- Au1 Ba2 O6 Sc1 in Fm-3m, #225: HISS calculated largest E_g near the Fermi energy 4.097 eV, calculated HOMO-LUMO gap 4.097 eV